Calculated properties

We ran r2SCAN+rVV10, against HSE06's band edges on the N_{i} defect in ordered MgSe0.75S0.25 (R3m, No. 160) and found that its defect donor level below the conduction band edge is 2.37 eV, its acceptor ionization energy is 2.00 eV and its trap depth of the deepest defect level, relative to the nearest band edge is 1.69 eV.